rev-vdW-DF2 predicts that the reaction Hf(MeCp)2N* → Hf(MeCp)2* + N* on Hf/N-terminated HfN(100) (remark: the barrier may be far too high, as the path may not begin at the reactant's lowest pose) has a Hf-N distance in the transition state (breaking bond) of 3.15 Å, a magnitude of the transition state's imaginary frequency (rigid slab) of 33 cm-1, a net Bader charge on the adsorbate in the transition state of -1.24 e and a zero-point correction to the forward barrier of 0.07 eV.